Simulation summary

According to PBEsol on r²SCAN geometries, vacancy-mediated migration of Li in NiAl (Pm-3m, #221) (Al-site substitutional–vacancy pair, vacancy also on the Al site) (remark: not checked against measurements; an upper bound; activation energies built on it missed their lab check) has a barrier to long-range 3D migration of 2.11 eV and a peak energy of the highest impurity–vacancy exchange step, measured from the most strongly bound impurity–vacancy pair of 1.69 eV.